First-principles data

PBEsol on r2SCAN geometries predicts that Na on Ru's site in amorphous Ru37Ta37N26 (mean over sites) (remark: not checked against measurements; a learned potential made the glass; only 2 sites gave a value) has a site-substitution energy against elemental bulk Na and Ru of 2.28 eV.
r2SCAN+rVV10 on rescaled rev-vdW-DF2 geometries predicts that one Ge dopant at a first-layer Rh lattice site of the Rh(100) slab (remark: the same calculation in rev-vdW-DF2 missed its lab check on pure metals) has a Ge-for-Rh substitution energy vs. solid germanium and rhodium of -1.80 eV and a segregation energy relative to the equivalent site 3.7 Å below the surface (negative if this site is favored) of -1.12 eV.
rev-vdW-DF2 gives Zn in place of one Ni atom in the top plane of the ferromagnetic Ni(111) surface (remark: this method missed its lab check on pure metals) a ΔE for host + Zn(s) → host with Zn replacing one Ni + Ni(s, ferromagnetic) of -0.91 eV and a segregation energy relative to the equivalent site 4.0 Å below the surface (negative if this site is favored) of -0.52 eV.
rev-vdW-DF2 gives Al-terminated γ-TiAl(110) with one Ti atom replaced by W at a depth of 4.2 Å (indices of the four-atom cell) (remark: this method missed its lab check on pure metals) a W-for-Ti substitution energy vs. solid tungsten and titanium of 0.67 eV.
RPBE on rescaled rev-vdW-DF2 geometries gives Cl_Cu in Cu(111) (site depth 4.1 Å) (remark: the same calculation in rev-vdW-DF2 missed its lab check on pure metals) an energy to replace one copper atom with chlorine, referred to gaseous HCl less half a molecule of H₂ and to solid copper of 2.66 eV.
RPBE on rescaled rev-vdW-DF2 geometries predicts that Mg in place of one W atom in the top plane of the W(110) surface (remark: the same calculation in rev-vdW-DF2 missed its lab check on pure metals) has a Mg-for-W substitution energy vs. solid magnesium and tungsten of -0.09 eV and a segregation energy relative to the equivalent site 4.4 Å below the surface (negative if this site is favored) of -1.33 eV.
RPBE on rescaled rev-vdW-DF2 geometries gives one Ni-for-Si substitution 4.6 Å deep in NiSi₂(111) with Si termination (remark: the same calculation in rev-vdW-DF2 missed its lab check on pure metals) an E_f(Ni_Si) referenced to solid Si and FM bulk Ni of -0.41 eV.
rev-vdW-DF2 predicts that one tantalum atom incorporated on the zirconium sublattice of ZrSi₂ at 4.6 Å below the silicon-terminated (021) face (axes c < a < b) (remark: this method missed its lab check on pure metals) has a Ta-for-Zr substitution energy vs. solid tantalum and zirconium of 1.10 eV.